r2SCAN gives germanium at a substitutional site (GeAl) in fcc Al (remark: the same calculation in PBEsol missed its lab check) an Ω_rel of 1.8 Å^3, a strain derivative of the formation energy under tensile biaxial strain in the (111) plane of -12 meV/% and a formation energy change per unit tensile strain under [100] uniaxial stress of -4 meV/%.
LAK on r2SCAN geometries gives an O atom (bonded to 1 In, 2 Ga and 1 Zn; to 2 Ga and 1 Zn without the defect; 3.10 Å from the defect) at an O vacancy holding one H (charge -1; as H on metal; the missing O was bonded to 1 In and 2 Ga; nearest metals Ga at 1.5 Å, Zn at 1.6 Å, Zn at 2.3 Å, Ga at 2.5 Å and Ga at 3.0 Å) in a-InGaZnO4 (remark: such values missed their lab check; a learned potential made the glass; metals trap two of the electrons, and in HSE06 such forms are almost never as stable as charge +1) a ¹⁷O quadrupolar coupling constant C_Q of 3.18 MHz.
HSE06 on r2SCAN geometries gives a Zn atom (bonded to 4 O; 3.73 Å from the defect) at an O vacancy holding two H (charge +2; as one H on metal and a hydroxyl; the missing O was bonded to 3 In and 1 Zn; nearest metals In at 2.0 Å, In at 2.5 Å, In at 2.6 Å, Zn at 2.6 Å and In at 3.6 Å) in amorphous mixed oxide of indium, gallium and zinc in the atomic proportions 5:1:3 (remark: such values missed their lab check; a learned potential made the glass; the sign means little, as η is near 1) a ⁶⁷Zn NQCC (C_Q) of -25.0 MHz.
transition-state theory on PBE0-D3(BJ) on r2SCAN+rVV10 geometries gives one H2O molecule in Si44O66 model of amorphous SiOₓ with x = 1.5 (remark: not checked against measurements; the glass is a bond-switching model; may hold only below about 10^2 Pa; uncertain by an order of magnitude or more; a real film may be far more permeable) a dilute-gas permeability at 25 °C (log10 of the value in mol/(m s Pa), median of 5 cells) of -22.6.
r2SCAN+rVV10//rev-vdW-DF2 gives the (103) surface of ZrAl3 (I4/mmm) (outer planes as cut: Zr/Al/Al/Al at depths of 0.0/0.4/0.8/1.2 Å, axes: 4.0 × 4.0 × 17.3 Å) (remark: not checked against measurements) a surface energy γ (at mid-range chemical potentials) of 2.14 J/m^2.
LDA predicts that rutile TiO2 with 2 Zn for Ti and 2 O vacancies in 8 formula units (lowest arrangement found, stress-free, space group P1, the ideal rutile cell's axes a ≤ b) (remark: the same calculation in r2SCAN+rVV10 missed its lab check; the rutile cell is probably only metastable; the cell is polar, so this may be a frozen ferroelectric's response; undoped rutile TiO2 comes out much too soft) has a soft TO mode frequency for E ∥ a of 194 cm-1, a soft-mode frequency along the b axis of 272 cm-1, a soft-mode wavenumber along c of 389 cm-1, a fractional soft-mode contribution to ε_ion along a of 0.11, a proportion of the ionic dielectric response along b arising from the soft phonon of 0.17 and a soft-mode fraction of the ionic dielectric constant along c of 0.14.
ωB97M-V//ωB97X-D3(BJ) gives the gas-phase dissociation TaCl5(PMe3)⁺ → TaCl4(PMe3) + Cl⁺ (remark: not checked against measurements) a dissociation energy (T = 0 K) of 7.72 eV.
ωB97X-D3(BJ) predicts that the gas-phase abstraction reaction of O atoms with SiH4 to give SiH3 and OH has a R_Si–H (reacting bond in reactant 1) of 1.48 angstrom, a first-reactant Mayer bond order for the Si–H bond that undergoes reaction of 0.96 and a Si Hirshfeld charge (first reactant) of 0.29 e.